Simulation summary

Crystal; System; Functional; Remark; Result
bare (111)-oriented copper surface; "surface Cu atom (bonded to 9 Cu, and to F of the adsorbate; 0.1 Å above the adsorbate-free surface's top heavy atom) beside intact adsorbed AlMe2F, adsorption density 1.14 nm⁻²"; RPBE ΔSCF on r2SCAN+rVV10 geometries; its lab check passed, but had no case like this; "core-level Cu 2p3/2 binding energy (from the Fermi level, calibrated to one measured line) 932.46 eV; core-level Cu 2p3/2 binding-energy shift (relative to the substrate's own line) -0.35 eV"
clean Cu2O(111); -; r2SCAN ΔSCF on r2SCAN+rVV10 geometries; "its lab check passed, but had no case like this; another termination may be more stable; the surface is metastable, as it has a lower form; its calibration, in a metal, may not carry over"; core-level Cu 2p3/2 binding energy (interior line, about 4 Å deep, from the vacuum level, calibrated to one measured line) 937.39 eV